Calculated properties

HSE06@PBE predicts that Al6As5Sb in No. 156 has a calculated direct gap E_g,dir of 1.330 eV.
r2SCAN+rVV10 gives Zr3N4 in I-43d a CBM effective mass of 0.60 m₀.
MACE-MPA-0 (machine-learned potential) gives ordered Mg0.5Zn0.5O in No. 160 ((0001) plane strained biaxially by +0.5%) (remark: without LO-TO splitting) a highest Γ-point phonon frequency of 511 cm⁻¹.
PET-MAD-S 1.6 (machine-learned potential) predicts that HfZr4CN4 in No. 160 ((0001) plane strained biaxially by -1.5%) has an E_strain of 7.018 meV/atom and a mean biaxial stress (tension positive) of -6.205 GPa.
MACE-MPA-0+D3(BJ) (machine-learned potential) gives lanthanum scandium aluminum oxide (La2ScAl3O9) in No. 65 (pressurized to 2 GPa) an average volume per atom of 10.3 A^3/atom.
LDA (VWN) predicts that CoCu2Ni in Cm has a total magnetic moment per atom of 0.50 μB per atom.
GGA-PBEsol predicts that titanium niobium aluminum carbide (TiNbAlC) in No. 187 ((0001) plane strained biaxially by +1.6%) has an average volume per atom of 14.2 A^3/atom.
GGA-PBE predicts that Pb3Se2Te in No. 71 has a heat of formation of -0.49 eV atom⁻¹.
LAK predicts that PrTiO2S in No. 123 (remark: not the ground state) has a total magnetic moment per atom of 0.50 μB per atom.
GGA-PBE gives Au3Br2I in I4/mmm a mean density of states in a window of roughly ±0.2 eV centred on E_F of 0.394 states/eV per atom.
GGA-PBE predicts that monoclinic GaAlO3 has an average volume per atom of 10.2 A^3/atom.
LDA gives ordered Ta0.8Nb0.2C in No. 166 ((0001) plane strained biaxially by +3%) a perpendicular strain ε_⊥ along the (0001) normal of -2.187 %.